Simulation summary

Calculations on an O atom (bonded to 3 In and 1 Zn; 2.56 Å from the defect) at an O vacancy holding one H (charge -1; as H on metal; the missing O was bonded to 3 In; nearest metals In at 1.9 Å, In at 2.0 Å, In at 3.4 Å, In at 3.5 Å and Zn at 3.5 Å) in a-InZnO (In:Zn = 5:1) with DFT (r2SCAN) (remark: such values missed their lab check; a learned potential made the glass; it may ionize in a larger cell; metals trap two of the electrons, and in HSE06 such forms are almost never as stable as charge +1) yield a ¹⁷O quadrupole coupling constant (C_Q) of -1.46 MHz and an asymmetry parameter of the nuclear quadrupole interaction of 0.44.
Calculations on an O atom (bonded to 2 Ga and 1 Zn; 3.45 Å from the defect) at an O vacancy (charge 0; the missing O was bonded to 3 Ga; nearest metals Ga at 1.6 Å, Ga at 1.7 Å, Ga at 2.4 Å, Zn at 3.0 Å and Zn at 3.4 Å) in amorphous Ga-Zn oxide (Ga:Zn = 1:1) with HSE06 on r2SCAN geometries (remark: such values missed their lab check; a learned potential made the glass) yield a ¹⁷O quadrupole coupling constant (C_Q) of 5.01 MHz.
Calculations on an O atom (bonded to 2 Ga and 1 Zn at 1.84 to 1.98 Å) in a-InGaZnO (In:Ga:Zn = 1:2:1) (quenched structure 7, no defects) with r2SCAN with semicore states (remark: such values missed their lab check; a learned potential made the glass) yield a ¹⁷O quadrupole coupling constant (C_Q) of 3.81 MHz.
Calculations on an O atom (bonded to 3 In and 1 Ga at 1.85 to 2.42 Å) in a-InGaO (In:Ga = 1:1) (quenched structure 5, no defects) with r2SCAN with semicore states (remark: such values missed their lab check; a learned potential made the glass) yield a ¹⁷O quadrupole coupling constant (C_Q) of -2.18 MHz.
With r2SCAN with semicore states, we obtain for an O atom (bonded to 3 Ga at 1.82 to 2.11 Å) in a-GaZnO (Ga:Zn = 5:1) (quenched structure 5, no defects) (remark: such values missed their lab check; a learned potential made the glass) a ¹⁷O quadrupole coupling constant (C_Q) of 3.47 MHz.
Calculations on an O atom (bonded to 1 In and 2 Ga; 2.51 Å from the defect) at an O vacancy holding two H (charge +2; as one H on metal and a hydroxyl; the missing O was bonded to 2 Ga and 1 Zn; nearest metals Ga at 1.8 Å, Ga at 1.9 Å, Zn at 2.6 Å, Ga at 2.9 Å and Ga at 3.7 Å) in a-InGaZnO (In:Ga:Zn = 1:4:1) with HSE06 on r2SCAN geometries (remark: such values missed their lab check; a learned potential made the glass) yield a ¹⁷O quadrupole coupling constant (C_Q) of 5.84 MHz.
Calculations on an O atom (bonded to 2 In and 2 Ga at 1.98 to 2.27 Å) in a-InGaO (In:Ga = 2:1) (quenched structure 6, no defects) with LAK on r2SCAN geometries (remark: such values missed their lab check; a learned potential made the glass) yield a ¹⁷O quadrupole coupling constant (C_Q) of 1.74 MHz.
With DFT (r2SCAN), we obtain for an O atom (bonded to 2 Ga and 1 Zn; 3.31 Å from the defect) at interstitial H (charge +1; as a hydroxyl; nearest metals Ga at 2.5 Å, Zn at 2.6 Å, Zn at 2.7 Å, Ga at 2.8 Å and Zn at 3.0 Å) in a-GaZnO (Ga:Zn = 1:2) (remark: such values missed their lab check; a learned potential made the glass; includes a lasting rearrangement of the glass; the sign means little, as η is near 1) a ¹⁷O quadrupole coupling constant (C_Q) of -5.15 MHz and an asymmetry parameter of the nuclear quadrupole interaction of 0.99.
With LAK on r2SCAN geometries, we obtain for an O atom (bonded to 1 In and 2 Ga; 2.91 Å from the defect) (the lower in coupling of 2 such) at an O vacancy (charge 0; the missing O was bonded to 1 In and 2 Ga; nearest metals Ga at 1.5 Å, In at 1.5 Å, Ga at 2.5 Å, Ga at 3.3 Å and In at 3.4 Å) in a-InGaO (In:Ga = 1:2) (remark: such values missed their lab check; a learned potential made the glass) a ¹⁷O quadrupole coupling constant (C_Q) of -4.13 MHz.
Calculations on an O atom (bonded to 1 In and 2 Ga; 2.45 Å from the defect) at an O vacancy (charge +2; the missing O was bonded to 1 In and 2 Ga; nearest metals Ga at 2.1 Å, Ga at 2.3 Å, In at 2.4 Å, Ga at 3.1 Å and Ga at 3.2 Å) in amorphous In-Ga oxide (In:Ga = 1:5) with HSE06 on r2SCAN geometries (remark: such values missed their lab check; a learned potential made the glass; includes a lasting rearrangement of the glass) yield a ¹⁷O quadrupole coupling constant (C_Q) of 6.43 MHz.
Calculations on an O atom (bonded to 1 In and 3 Zn; 2.41 Å from the defect) at interstitial H (charge -1; as H on metal; nearest metals Zn at 1.6 Å, Zn at 1.7 Å, In at 3.0 Å, Zn at 3.0 Å and In at 3.1 Å) in a-InZnO (In:Zn = 1:3) with LAK on r2SCAN geometries (remark: such values missed their lab check; a learned potential made the glass; the structure isn't a minimum in HSE06; usually not the lowest form at this charge) yield a ¹⁷O quadrupole coupling constant (C_Q) of -2.94 MHz.
With LAK on r2SCAN geometries, we obtain for an O atom (bonded to 3 In and 1 Zn at 2.07 to 2.29 Å) in a-InGaZnO (In:Ga:Zn = 3:2:1) (quenched structure 6, no defects) (remark: such values missed their lab check; a learned potential made the glass) a ¹⁷O quadrupole coupling constant (C_Q) of 1.70 MHz.
Calculations on an O atom (bonded to 1 In and 2 Ga; 2.91 Å from the defect) at an O vacancy holding one H (charge -1; as H on metal; the missing O was bonded to 2 In and 2 Ga; nearest metals Ga at 1.8 Å, In at 2.3 Å, In at 2.6 Å, Ga at 3.4 Å and Ga at 3.5 Å) in a-InGaO (In:Ga = 3:1) with HSE06 on r2SCAN geometries (remark: such values missed their lab check; a learned potential made the glass; the structure isn't a minimum in HSE06; it may ionize in a larger cell; metals trap two of the electrons, and in HSE06 such forms are almost never as stable as charge +1; includes a lasting rearrangement of the glass) yield a ¹⁷O quadrupole coupling constant (C_Q) of 4.02 MHz.
Calculations on an O atom (bonded to 3 Ga; 3.16 Å from the defect) at an O vacancy (charge +2; the missing O was bonded to 3 Ga; nearest metals Ga at 1.6 Å, Ga at 2.0 Å, Ga at 2.1 Å, Ga at 3.6 Å and Ga at 3.6 Å) in a-Ga2O3 with LAK on r2SCAN geometries (remark: such values missed their lab check; a learned potential made the glass; includes a lasting rearrangement of the glass; the sign means little, as η is near 1) yield a ¹⁷O quadrupole coupling constant (C_Q) of 4.66 MHz.
With DFT (r2SCAN), we obtain for an O atom (bonded to 1 In and 2 Ga; 3.21 Å from the defect) at interstitial H (charge -1; as a hydroxyl; nearest metals Ga at 2.4 Å, Zn at 2.5 Å, In at 2.6 Å, In at 2.8 Å and In at 2.9 Å) in a-InGaZnO (In:Ga:Zn = 3:1:1) (remark: such values missed their lab check; a learned potential made the glass; it may ionize in a larger cell; metals trap two of the electrons, and in HSE06 such forms are almost never as stable as charge +1; includes a lasting rearrangement of the glass) a ¹⁷O quadrupole coupling constant (C_Q) of 4.60 MHz and an asymmetry parameter of the nuclear quadrupole interaction of 0.73.
Calculations on an O atom (bonded to 2 In, 1 Ga and 1 Zn; to 1 In, 1 Ga and 1 Zn without the defect; 2.90 Å from the defect) at interstitial H (charge -1; as H on metal; nearest metals Ga at 1.6 Å, Zn at 1.9 Å, Zn at 3.1 Å, In at 3.2 Å and In at 3.3 Å) in a-InGaZnO (In:Ga:Zn = 2:1:3) with HSE06 on r2SCAN geometries (remark: such values missed their lab check; a learned potential made the glass; usually not the lowest form at this charge; includes a lasting rearrangement of the glass) yield a ¹⁷O quadrupole coupling constant (C_Q) of 2.07 MHz.
With LAK on r2SCAN geometries, we obtain for an O atom (bonded to 3 In and 1 Zn; 2.91 Å from the defect) at an O vacancy holding one H (charge +1; as H on metal; the missing O was bonded to 3 In and 1 Ga; nearest metals Ga at 1.9 Å, In at 2.2 Å, In at 2.3 Å, In at 2.7 Å and Zn at 3.0 Å) in a-InGaZnO (In:Ga:Zn = 3:1:2) (remark: such values missed their lab check; a learned potential made the glass) a ¹⁷O quadrupole coupling constant (C_Q) of -2.34 MHz.
With LAK on r2SCAN geometries, we obtain for an O atom (bonded to 4 Zn; 2.98 Å from the defect) at an O vacancy with one H 4.4 Å away (charge -1; as H on metal; the missing O was bonded to 2 In and 2 Zn; the metals nearest to the vacant site are In at 1.8 Å, In at 2.0 Å, Zn at 2.2 Å, Zn at 3.2 Å and In at 3.5 Å) in a-InZnO (In:Zn = 2:1) (remark: such values missed their lab check; a learned potential made the glass; the structure isn't a minimum in HSE06; it may ionize in a larger cell; metals trap two of the electrons, and in HSE06 such forms are almost never as stable as charge +1) a ¹⁷O quadrupole coupling constant (C_Q) of -1.12 MHz.
Calculations on an O atom (bonded to 1 In and 3 Zn at 1.95 to 2.15 Å) in a-InZnO (In:Zn = 1:2) (quenched structure 6, no defects) with r2SCAN with semicore states (remark: such values missed their lab check; a learned potential made the glass) yield a ¹⁷O quadrupole coupling constant (C_Q) of -2.34 MHz.
Calculations on an O atom (bonded to 2 Ga and 1 Zn; 3.12 Å from the defect) at an O vacancy (charge +2; the missing O was bonded to 2 Ga and 2 Zn; nearest metals Ga at 2.1 Å, Zn at 2.2 Å, Ga at 2.4 Å, Ga at 3.5 Å and Zn at 3.5 Å) in a-GaZnO (Ga:Zn = 2:1) with DFT (r2SCAN) (remark: such values missed their lab check; a learned potential made the glass; includes a lasting rearrangement of the glass) yield a ¹⁷O quadrupole coupling constant (C_Q) of 5.35 MHz and an asymmetry parameter of the nuclear quadrupole interaction of 0.56.
With LAK on r2SCAN geometries, we obtain for an O atom (bonded to 3 In; to 4 In without the defect; 1.66 Å from the defect) at an O vacancy (charge +2; the missing O was bonded to 3 In; nearest metals In at 2.3 Å, In at 2.4 Å, In at 3.3 Å, In at 3.4 Å and In at 4.0 Å) in a-In2O3 (remark: such values missed their lab check; a learned potential made the glass; includes a lasting rearrangement of the glass) a ¹⁷O quadrupole coupling constant (C_Q) of 4.43 MHz.